Si on C's site near the interface of nitrided SiO2 on the polar faces of 4H-SiC, 0.7 Å into the 4H-SiC from interface 1, the Si face, (0001), of 4H-SiC against nitrided SiO2, at a site bonded to 4 Si by HISS (remark: one site in one model; includes a wider rearrangement of the stack; the same calculation in HSE06 missed its lab check) → Fermi level above the 4H-SiC VBM at which charge states +2 and +1 have equal formation energy 0.21 eV, Fermi level above the 4H-SiC VBM at which charge states +1 and 0 have equal formation energy 1.79 eV
N-decorated O vacancy near the interface of Al₂O₃ with 4H-SiC(0001), 0.8 Å inside the amorphous Al₂O₃ layer from interface 1, which it forms with the Si face ((0001)) of 4H-SiC by HISS (remark: one site in one model; includes a wider rearrangement of the stack; the same calculation in HSE06 missed its lab check) → Fermi level above the 4H-SiC VBM at which charge states 0 and -1 have equal formation energy 1.25 eV